Calculated properties

crystal & case & functional & remark & Hf 4f7/2 BE (vs. E$_{vac}$ of the adsorbate-free surface, one-point calibration to experiment) [eV] \\
\hline
surface-fluorinated monoclinic HfO$_{2}$(001) bearing 7.6 bridging fluorine atoms per square nanometer & surface Hf atom (bonded to 4 O and 2 F, and to C of the adsorbate; 1.1 Å below the adsorbate-free surface's top heavy atom) beside intact adsorbed SiMe3(NHSiMe3), surface coverage 0.95 nm⁻² & r2SCAN ΔSCF on r2SCAN+rVV10 geometries & its lab check passed, but had no case like this; one of several forms of this termination; the surface is metastable, as it has a lower form; its calibration, in a metal, may not carry over; less sure, as electrons probably drifted into a level that the hole pulls down; less sure for a transition metal in a compound & 22.69 \\